Calculated properties

Calculations on Ba<sub>4</sub>Pt<sub>2</sub>ZnCuSb<sub>4</sub> (space group Imm2) (-2% uniaxial strain along [001]) with DFT (PBEsol) yield a volume of 28.7 Å³/atom. Calculations on TiCu3 (space group Pmmn) (-1.5% uniaxial strain along [100]) with HSE12 yield a calculated band gap of 0.00 eV. Calculations on HfCoPt2 (space group P4/mmm) with rev-vdW-DF2 yield a density of states within about 0.4 eV of the Fermi level of 0.613 states/eV per atom, a spin polarisation near the Fermi level of -54.49 % and a largest spin moment on one atom of 0.855 μB. With B3LYP, we obtain for Ga<sub>3</sub>AlP<sub>2</sub>Sb<sub>2</sub> (space group Cmm2) (+3% uniaxial strain along [001]) (remark: without LO-TO splitting) a highest zone-center phonon of 364 cm-1. With PET-OMat-S (machine-learned potential), we obtain for TiGe (space group P4/mmm) a volume of 15.9 Å³/atom. With DFT (LDA), we obtain for Ga<sub>4</sub>AlAs<sub>2</sub>Sb<sub>3</sub> (space group Imm2) a formation energy of -0.22 eV/atom. With HISS, we obtain for SiS<sub>2</sub> (space group P3<sub>2</sub>21) (at 4.5 GPa) a calculated smallest direct gap of 3.863 eV. With BLYP, we obtain for YAlF<sub>6</sub> (space group Fm-3m) (-1.5% biaxial strain in the (001) plane) a static dielectric constant of 5.4. With DFT (r2SCAN), we obtain for CoMo3 (space group Immm) (+1% uniaxial strain along [001]) (remark: without LO-TO splitting) a highest zone-center phonon of 251 cm-1. With MN15-L, we obtain for AgGaTe<sub>2</sub> (space group P-4m2) a calculated smallest direct gap of 0.245 eV. In the lab, AgGaTe2 (chalcopyrite, I-42d) shows a band gap of 1.32 eV (direct). With BEEF-vdW, we obtain for Ta<sub>3</sub>Cu<sub>2</sub> (space group I4/mmm) a bulk modulus of 174 GPa. With SevenNet-l3i5 (machine-learned potential), we obtain for Hf<sub>3</sub>TiBi<sub>2</sub>P<sub>2</sub> (space group P3m1) an elastic constant C44 of 66.38 GPa, a Poisson's ratio (Hill average) of 0.310, a longitudinal speed of sound in a polycrystal of 3.921 km/s, a transverse speed of sound in a polycrystal of 2.058 km/s and an elastic Debye temperature of 247.9 K.